Crystal & Symmetry & Case & Functional & Isotropic hyperfine parameter a for ¹⁷O [MHz] & Anisotropic ¹⁷O hyperfine coupling constant b (A∥ = a + 2b) [MHz] & ¹⁷O NQCC [MHz] & Spin density integrated over the atom's Voronoi cell [electrons] \\
\hline
θ-Al2O3 & C2/m & N on O's site next to a vacancy of Al, charge 0, spin 1, on the Al site with 4 O at a mean 1.77 Å and the O site with 3 Al at a mean 1.83 Å, about Cs symmetry, nucleus: O with 1 N at 1.27 Å and 2 Al at 1.94 to 1.95 Å, 1.27 Å from the atom with the most spin & PBEsol on HSE06 geometries & -18.4 & 15.9 & -7.79 & 0.357 \\
monoclinic HfO₂ & - & complex of Ti substituting for Hf and Lu substituting for Hf, charge +1, spin 1, about C1 symmetry, nucleus: O with 2 Hf at 2.13 to 2.21 Å and 1 Lu at 2.30 Å, 5.09 Å from the atom with the most spin & DD-PBE0 on HSE06 geometries & -21.3 & -58.3 & -13.7 & 0.780 \\